DFT results

Within r2SCAN meta-GGA, Sr3Pd4As4(111) (space group Pmmm, no. 47) is found to have a surface formation energy of 0.85 J m⁻². Cu6Sn5(11-1) (space group C2/c, no. 15) was studied in r2SCAN meta-GGA, where its surface formation energy equals 0.91 J m⁻². TaCo2B2(20-1) (space group C2/m, no. 12) was studied in r2SCAN meta-GGA, where its surface formation energy equals 2.91 J m⁻². pyrochlore lutetium dititanate(211) was studied in r2SCAN meta-GGA, where its surface formation energy equals 1.64 J m⁻². The (20-21) surface of ε-NbN (space group P63/mmc) was studied in r2SCAN meta-GGA, where its surface formation energy equals 1.56 J m⁻². HgCd3S4(100) (space group P-43m, no. 215) was studied in r2SCAN+rVV10, where its surface formation energy equals 0.53 J m⁻². The (120) surface of MgCd3Se4 (space group Pmn21) was studied in r2SCAN+rVV10, where its surface formation energy equals 0.48 J m⁻². The (123) surface of Ag2HgSnTe4 (space group I-4) was studied in r2SCAN+rVV10, where its surface formation energy equals 0.42 J m⁻².